First-principles data

Formula	Symmetry	Theory	r2SCAN electron mean free path at 300 K [nm]
LiCd₂Bi	P4/mmm	phonons alone in r²SCAN, at 300 K	7.6
CsNa₂	Imma	phonons alone in r²SCAN, at 300 K	10.4
Li₂PbSn	I4/mmm	phonons alone in r²SCAN, at 300 K	9.1
C49 titanium disilicide	-	phonons alone in r²SCAN, at 300 K	14.2
ScGa₂	Imma	phonons alone in r²SCAN, at 300 K	5.7
YbHgSn	P63mc	phonons alone in r²SCAN, at 300 K	13.4
Ca₃AlN	Pm-3m	phonons alone in r²SCAN, at 300 K	6.2
HfTi₂Ru₃	P4/mmm	phonons alone in r²SCAN, at 300 K	36.5